LiH₂N in C2/c, free-standing 2D crystal, number of layers: 1 / MVS / ionization potential: 4.6 eV
In8PAs6Sb in Fmm2, neutral Li interstitial, 32-atom cell / PBEsol / computed electronic gap between occupied and empty levels: 0.000 eV
H2I3 in Fdd2, S substituting for I (site 1 of 2), 1 in 18 / rVV10 (remark: doubtful) / substitution energy: 0.9 eV
IrPt intermetallic in R3̄m, (101̄1)-oriented surface, 4.7 Å thick film / optB88-vdW / D(E) averaged from about 0.2 eV below to about 0.2 eV above E_F: 1.439 states/eV per atom
CsRbZn2P2 in P-3m1, Ba substituting for Cs, 1 in 4 / HSE06 (remark: doubtful) / total spin magnetic moment of the cell: 0.500 μB / largest on-site spin moment: 0.083 μB
ordered In₀.₂₅Al₀.₇₅P in P4̄m2, neutral antisite In on the Al sublattice (InAl) (site 2 of 4), 32-atom cell, μ_i = μ_i(pure element) / r²SCAN / E_form: 0.9 eV
Zr2TiRh3 in Immm, (001) surface, 7.3 Å film / r2SCAN+SOC / D(E) averaged from about 0.2 eV below to about 0.2 eV above E_F: 0.628 states/eV per atom
KLiS in P4/nmm / BLYP / computed band-gap energy: 3.2 eV
TiCo3 in I4/mmm, (100) surface, 3.6 Å film / PBEsol+DMFT / largest lasting magnetic moment of any d shell in the paramagnetic regime: 0.656 μB / largest instantaneous d-shell magnetic moment: 1.627 μB / mass enhancement factor: 2.015
α-SnSe in Pnma, sheet, 2 layers / rev-vdW-DF2 / orientationally averaged effective hole mass (harmonic average): 0.177 m₀
Pb₄SnS₃Se₂ in Imm2, Bi-on-Pb substitution (BiPb) (site 4 of 4), 1/12 substitution / PET-OMat-S (machine-learned potential) / substitution energy: 0.7 eV
RhSe2O8 in C2/m / rev-vdW-DF2 / volumetric mass density: 4.133 g/cm³ / average nearest-neighbour interatomic distance: 1.720 Å / a: 9.596 Å / b-axis length: 6.867 Å / unit-cell edge length c: 4.847 Å / conventional unit cell angle β: 102.0 degrees